Calculated properties

orthorhombic ordered Sc0.4Al0.6N (space group Imm2)
functional: DD-PBE0
calculated widest DOS gap near the Fermi level E_F: 4.162 eV
calculated energy of the lowest unoccupied state relative to the highest occupied state: 4.162 eV

cubic Zr4Co7Ge6 (space group Im-3m), Ga_Co center (6-fold site), sublattice concentration 1/14
functional: LDA
density of states within about 0.4 eV of the Fermi energy: 0.676 states/eV per atom

NiGe4 (space group P4/nbm)
functional: HSE06
calculated energy band gap: 0.00 eV

tetragonal Fe7Co5Ni2 (space group P4/mmm)
functional: r2SCAN+rVV10
density of states within about 0.4 eV of the Fermi energy: 0.675 states/eV per atom
spin polarization near the Fermi level: -59.41 %
max. atomic spin moment m_s: 3.177 μB

(10-10) rhombohedral V6Au surface (space group R-3), 6.4 Å thin film
functional: r2SCAN+D3(BJ)-ATM+SOC
WF: 4.35 eV

(100) monoclinic Cd3Zn3S4Se2 surface (space group C2), 12.1 Å thin film
functional: HSE06
calculated energy band gap: 2.70 eV

monoclinic Be2Ge2PAs3 (space group C2), In_Ge center, 12.5% In substitution
functional: r2SCAN
lattice parameter along the a axis: 12.09 Å
cell length b: 5.356 Å
c lattice constant: 5.352 Å
average distance from the dopant site to its 4 nearest neighbors: 2.562 Å
relative change in volume per atom: 1.378 %

orthorhombic pentaniobium trisilicide (space group Fmmm), Ti_Nb center (11-fold site), sublattice concentration 1/20
functional: PBEsol
substitution energy E_sub: -0.27 eV

Bi2O2ClBr, Va_Br^{0} center in a sheet, -2% in-plane biaxial strain, 24-atom supercell, referenced to the pure elements
functional: PBEsol
formation energy: 2.99 eV

triclinic Sr3Pd4Sn7 (space group P-1), Va_Sn^{0} center (12-fold site), 28-atom supercell, elemental reference states
functional: PBEsol
formation energy: 1.29 eV

alpha-GaBr2 (space group Pnna), (001) surface, 5.0 Å film
functional: HSE06
electron affinity (EA): 2.82 eV

tetragonal Hf3Te2 (space group I4/mmm), ultrathin sheet, 1L
functional: r2SCAN+rVV10
density of states within about 0.2 eV of the Fermi energy: 0.393 states/eV per atom

trigonal Fe5Ge (space group P-3m1)
functional: LDA
density of states within about 0.4 eV of the Fermi energy: 0.918 states/eV per atom
spin polarization near the Fermi level: -12.86 %
max. atomic spin moment m_s: 2.363 μB

PdAgF4 (space group C2/m), (100) surface, 10.7 Å film
functional: HSE06
density of states within about 0.2 eV of the Fermi energy: 0.118 states/eV per atom

monoclinic Sb2STe2 (space group P2/m), ultrathin sheet, 3-layer
functional: r2SCAN+D3(BJ)
electron affinity (EA): 4.70 eV

rhombohedral HgGa4As4S (space group R3m)
functional: r2SCAN+rVV10
remark: doubtful: it includes the strain energy of another functional's geometry
E_form: -0.41 eV/atom

InGa7Sb8 (space group Cm), Bi substituting for Sb (site 8 of 8), 1 in 24
functional: r2SCANh
calculated widest DOS gap near the Fermi level E_F: 0.509 eV
calculated energy of the lowest unoccupied state relative to the highest occupied state: 0.509 eV

tetragonal Pt2Pd3 (space group I4/mmm), Va_Pd^{0} center (next to 4 Pd and 8 Pt), supercell of 25 atoms
functional: OFR2
density of states within about 0.4 eV of the Fermi energy: 1.563 states/eV per atom

trigonal zinc sulphide (space group P3m1), Sn_S center (site 8 of 8), 4.17% Sn substitution
functional: r2SCAN+rVV10
calculated widest DOS gap near the Fermi level E_F: 0.602 eV
lab value: undoped ZnS (sphalerite, F-43m): band gap 3.7 eV (0 K)

(11-20) trigonal CrMoCN surface (space group P3m1), 4.2 Å thin film
functional: HSE06
density of states within about 0.2 eV of the Fermi energy: 0.400 states/eV per atom

orthorhombic lead(IV) oxide (space group Pnma), S_O center (4-fold site), 6.25% S substitution
functional: OFR2
remark: doubtful: the average over energy may be far from the value at the Fermi level itself, and can even change the other way
density of states within about 0.4 eV of the Fermi energy: 0.302 states/eV per atom

hexagonal Zr3Nb2MoN6 (space group P-6m2), O_N center (site 2 of 3), 4.17% O substitution
functional: rev-vdW-DF2
density of states within about 0.4 eV of the Fermi energy: 0.431 states/eV per atom

rhombohedral Y5Hf3N8 (space group R-3m), Hf_i^{0} center, supercell of 32 atoms
functional: r2SCAN
density of states within about 0.4 eV of the Fermi energy: 0.209 states/eV per atom

cubic Ti4As3 (space group I-43d), As_Ti^{0} center, supercell of 28 atoms
functional: r2SCAN
density of states within about 0.4 eV of the Fermi energy: 0.682 states/eV per atom